First-principles data

The reaction NH3(g) → NH2* + H* (dissociative adsorption) at neighbouring atoms of two dimers in one row (bare Ge and bare Ge) on clean Si(001)-2×1 (2.36 nm² cell) was studied in transition-state theory on RPBE//r²SCAN+rVV10 (remark: r2SCAN+rVV10 missed its lab check on barriers; a state with two lone dangling bonds may have a lower, spin-polarized form; the adsorbed state is at another site), where its common logarithm of the rate constant in s⁻¹ for the adsorbed reactant to cross the barrier at 400 °C equals 1.4, its common logarithm of the rate constant in s⁻¹ for the adsorbed reactant to cross the barrier at 600 °C equals 4.0, its common logarithm of the rate constant in s⁻¹ for the adsorbed reactant to cross the barrier at 800 °C equals 5.6 and its common logarithm of the rate constant in s⁻¹ for the adsorbed reactant to cross the barrier at 1000 °C equals 6.7. Within transition-state theory on HSE06-D3(BJ)//r²SCAN+rVV10, the reaction O-H* + W(NtBu)2(NMe2)2 → O-W(NtBu)2(NMe2)* + HNMe2 (first ligand exchange) on hydroxylated (101) surface of α-cristobalite SiO2, 4.9 OH nm⁻², all single silanols (cell cross-section 1.63 nm² parallel to the surface) (remark: r2SCAN+rVV10 missed its lab check on barriers) is found to have a common logarithm of the rate constant in s⁻¹ for the adsorbed reactant to cross the barrier at 100 °C of 11.3, a common logarithm of the rate constant in s⁻¹ for the adsorbed reactant to cross the barrier at 200 °C of 11.7, a common logarithm of the rate constant in s⁻¹ for the adsorbed reactant to cross the barrier at 300 °C of 11.9 and a common logarithm of the rate constant in s⁻¹ for the adsorbed reactant to cross the barrier at 400 °C of 12.1. The reaction NH2* + aniline → NHPh* + NH3 (surface group's replacement) on Si(100)-2×1 slab with one NH2 on every dimer atom on one side of the row and one H on every dimer atom on the other (calculated in a cell of 1.18 square nanometers) was studied in transition-state theory on HSE06-D3(BJ)//r²SCAN+rVV10 (remark: not checked against measurements), where its lg(k/s⁻¹) for passage over the barrier from the adsorbed state at 100 °C equals -6.2, its lg(k/s⁻¹) for passage over the barrier from the adsorbed state at 200 °C equals -2.3, its lg(k/s⁻¹) for passage over the barrier from the adsorbed state at 300 °C equals 0.1 and its lg(k/s⁻¹) for passage over the barrier from the adsorbed state at 400 °C equals 1.9. The reaction N-H* + MoO2Cl2 → N-MoO2Cl* + HCl (first ligand exchange) on aminated monoclinic HfO2(001), with 3.8 bridging NH2 and 3.8 bridging OH per nm² (cell cross-section 1.06 nm² parallel to the surface) was studied in transition-state theory on ωB97M-V//r²SCAN+rVV10 (remark: r2SCAN+rVV10 missed its lab check on barriers; a higher saddle may lie on the way; a lower path may exist; the products lie above the transition state), where its common logarithm of the rate constant in s⁻¹ for the adsorbed reactant to cross the barrier at 100 °C equals -7.9, its common logarithm of the rate constant in s⁻¹ for the adsorbed reactant to cross the barrier at 200 °C equals -3.4, its common logarithm of the rate constant in s⁻¹ for the adsorbed reactant to cross the barrier at 300 °C equals -0.4 and its common logarithm of the rate constant in s⁻¹ for the adsorbed reactant to cross the barrier at 400 °C equals 1.7.